Calculated properties

- ScPbIO6 (space group P312): MACE-MPA-0 (machine-learned potential) C44 34.29 GPa, Poisson's ratio (Voigt–Reuss–Hill average) 0.302, longitudinal wave velocity of the polycrystalline aggregate 4.842 km/s, v_t (polycrystal) 2.579 km/s, Debye temperature Θ_D from the average sound velocity 344.8 K
- Sc4Al3N7 (space group R-3m): DFT (PBEsol) C44 160.8 GPa, Poisson's ratio (Voigt–Reuss–Hill average) 0.207, longitudinal wave velocity of the polycrystalline aggregate 10.25 km/s, v_t (polycrystal) 6.230 km/s, Debye temperature Θ_D from the average sound velocity 953.2 K
- ScCoNiB2 (space group I-4m2): SevenNet-0 (machine-learned potential) C44 69.58 GPa, Poisson's ratio (Voigt–Reuss–Hill average) 0.333, longitudinal wave velocity of the polycrystalline aggregate 6.723 km/s, v_t (polycrystal) 3.365 km/s, Debye temperature Θ_D from the average sound velocity 517.1 K
- NbCoGa2 (space group P4/mmm): PET-OMat-S (machine-learned potential) C44 95.17 GPa, Poisson's ratio (Voigt–Reuss–Hill average) 0.312, longitudinal wave velocity of the polycrystalline aggregate 5.332 km/s, v_t (polycrystal) 2.789 km/s, Debye temperature Θ_D from the average sound velocity 382.4 K
- Sc4InN5 (space group I4/m): PET-OMAD-S (machine-learned potential) C44 143.4 GPa, Poisson's ratio (Voigt–Reuss–Hill average) 0.222, longitudinal wave velocity of the polycrystalline aggregate 8.425 km/s, v_t (polycrystal) 5.038 km/s, Debye temperature Θ_D from the average sound velocity 737.1 K
- Ba2MgTe2Cl2 (space group I4/mmm): BLYP C44 -3.76 GPa
- Al6BAs7 (space group R3m): PET-OMat-S (machine-learned potential) C44 36.83 GPa, Poisson's ratio (Voigt–Reuss–Hill average) 0.259, H_V (empirical estimate) 6.196 GPa, longitudinal wave velocity of the polycrystalline aggregate 5.821 km/s, v_t (polycrystal) 3.322 km/s, Debye temperature Θ_D from the average sound velocity 390.8 K
- In4GaPAs4 (space group R3m): DFT (PBEsol) C44 25.67 GPa, Poisson's ratio (Voigt–Reuss–Hill average) 0.290, H_V (empirical estimate) 4.390 GPa, longitudinal wave velocity of the polycrystalline aggregate 4.271 km/s, v_t (polycrystal) 2.323 km/s, Debye temperature Θ_D from the average sound velocity 258.8 K
- Ba2NiHg (space group R3m): PET-OMat-S (machine-learned potential) C44 1.99 GPa, Poisson's ratio (Voigt–Reuss–Hill average) 0.407, longitudinal wave velocity of the polycrystalline aggregate 2.067 km/s, v_t (polycrystal) 0.817 km/s, Debye temperature Θ_D from the average sound velocity 81.29 K
- NaLaOsH6 (space group F-43m): HSE06 hybrid DFT C44 35.13 GPa, Poisson's ratio (Voigt–Reuss–Hill average) 0.260, longitudinal wave velocity of the polycrystalline aggregate 4.324 km/s, v_t (polycrystal) 2.463 km/s, Debye temperature Θ_D from the average sound velocity 368.1 K
- CaSrBiAsO6 (space group R3): PET-MAD-S 1.6 (machine-learned potential) C44 47.14 GPa, Poisson's ratio (Voigt–Reuss–Hill average) 0.319, longitudinal wave velocity of the polycrystalline aggregate 5.739 km/s, v_t (polycrystal) 2.956 km/s, Debye temperature Θ_D from the average sound velocity 415.9 K
- HfZr2NbN4 (space group I4/mmm): PET-OMat-S (machine-learned potential) C44 82.10 GPa, Poisson's ratio (Voigt–Reuss–Hill average) 0.297, longitudinal wave velocity of the polycrystalline aggregate 6.765 km/s, v_t (polycrystal) 3.634 km/s, Debye temperature Θ_D from the average sound velocity 531.8 K
- LiSr2AgAs2 (space group P-6m2): MACE-MPA-0 (machine-learned potential) C44 28.80 GPa, Poisson's ratio (Voigt–Reuss–Hill average) 0.234, longitudinal wave velocity of the polycrystalline aggregate 4.186 km/s, v_t (polycrystal) 2.466 km/s, Debye temperature Θ_D from the average sound velocity 279.8 K
- KAlSe2 (space group I4/mcm): PET-OMAD-S (machine-learned potential) C44 14.13 GPa, Poisson's ratio (Voigt–Reuss–Hill average) 0.235, longitudinal wave velocity of the polycrystalline aggregate 3.653 km/s, v_t (polycrystal) 2.151 km/s, Debye temperature Θ_D from the average sound velocity 241.8 K
- ZrRu4Zn2Ge (space group P4/mmm): PET-OMat-S (machine-learned potential) C44 92.64 GPa, Poisson's ratio (Voigt–Reuss–Hill average) 0.310, longitudinal wave velocity of the polycrystalline aggregate 5.467 km/s, v_t (polycrystal) 2.868 km/s, Debye temperature Θ_D from the average sound velocity 390.1 K
- Ca2Ga2S5 (space group P-3m1): PET-OMAD-S+D3(BJ) (machine-learned potential) C44 20.74 GPa, Poisson's ratio (Voigt–Reuss–Hill average) 0.289